Calculated properties

* GeSe (amorphous), reaction Ge-Se + NH3 → Ge-NH2 + H-Se of one molecule with one Ge-Se bond, at one 2.5 Å bond picked for a low transition state, with the attacked Ge bonded to 2 Se, and the leaving Se to 2 Ge at an angle of 93° to the bond, in the product: r²SCAN+rVV10 (remark: a learned potential made the glass; the attacked bond doesn't fully break) interatomic distance from the attacked Ge center to the leaving-group Se 2.83 Å, Ge–N_mol distance at the attacked Ge 1.83 Å, N–H distance (N from the molecule, H the transferred atom) 3.05 Å, distance between the leaving Se and the transferred H 1.48 Å